Computed values

(010) intermetallic V5Pd surface (C2/m, no. 12), 9.1 Å thin film
functional: WC
density of states within about 0.2 eV of the Fermi energy: 1.299 states/eV per atom

(001) intermetallic Nb2Ni7 surface (C2/m, no. 12), 17.6 Å thin film
functional: rMS-RPBEl
density of states within about 0.2 eV of the Fermi energy: 0.848 states/eV per atom

titanium molybdenum antimonide (Ti2MoSb) (P4/mmm, no. 123)
functional: HSE06
density of states within about 0.2 eV of the Fermi energy: 0.505 states/eV per atom
average vF: 4.803 10⁵ m/s

Mg2Zr2Zn (I4/mmm), (001) surface, 10.3 Å film
functional: r²SCAN+D3(BJ)
density of states within about 0.2 eV of the Fermi energy: 0.671 states/eV per atom

intermetallic CrPtNi3 (C2/m, no. 12)
functional: WC
density of states within about 0.2 eV of the Fermi energy: 1.544 states/eV per atom

intermetallic YSc4Hf (Amm2, no. 38)
functional: PBEsol
density of states within about 0.2 eV of the Fermi energy: 1.623 states/eV per atom
G_VRH: 35.21 GPa
modulus of elasticity (Hill average): 88.36 GPa
Hill-averaged Poisson ratio: 0.255
longitudinal sound speed in the polycrystalline material: 4.578 km s⁻¹
speed of sound (shear waves, polycrystal): 2.626 km s⁻¹

scandium bismuth oxide (Sc2BiO) (P4/nmm, no. 129), (100) slab, 10.5 Å thin film
functional: r2SCAN
density of states within about 0.2 eV of the Fermi energy: 0.554 states/eV per atom

intermetallic Mg4La2IrRh (Amm2, no. 38)
functional: r²SCAN+SOC
density of states within about 0.2 eV of the Fermi energy: 0.657 states/eV per atom

HfPtNiIn, (110) film, about 9 Å thick, with Ga for the outermost In
functional: rMS-RPBEl
density of states within about 0.2 eV of the Fermi energy: 0.656 states/eV per atom

W3Al8 (C2/m), (100) surface, 4.5 Å film
functional: EV93
density of states within about 0.2 eV of the Fermi energy: 0.576 states/eV per atom

Cu2Ge (P4/nmm)
functional: LDA
density of states within about 0.2 eV of the Fermi energy: 0.345 states/eV per atom

titanium aluminum nitride (TiAlN2) (R-3m, no. 166)
functional: LDA
density of states within about 0.2 eV of the Fermi energy: 0.335 states/eV per atom
average vF: 4.914 10⁵ m/s

intermetallic PtNi5 (P4/mmm, no. 123)
functional: HSE06
density of states within about 0.2 eV of the Fermi energy: 0.401 states/eV per atom
electron spin polarization in an energy window around EF: -47.38 %
maximum site-projected spin moment: 1.106 μ_B

CrMnCoSi (F-43m), (110) surface, 7.9 Å film
functional: BEEF-vdW
remark: doubtful
density of states within about 0.2 eV of the Fermi energy: 0.734 states/eV per atom
electron spin polarization in an energy window around EF: 12.15 %
maximum site-projected spin moment: 2.993 μ_B

(110) intermetallic ScZrRuCo surface (F-43m, no. 216), 8.9 Å thin film
functional: r²SCAN+rVV10
density of states within about 0.2 eV of the Fermi energy: 0.807 states/eV per atom

RuNiSi, (001) film, about 10 Å thick (on the ordered crystal's own axes), with Co for the outermost Ni
functional: PBEsol
density of states within about 0.2 eV of the Fermi energy: 0.909 states/eV per atom
electron spin polarization in an energy window around EF: -23.94 %
maximum site-projected spin moment: 1.469 μ_B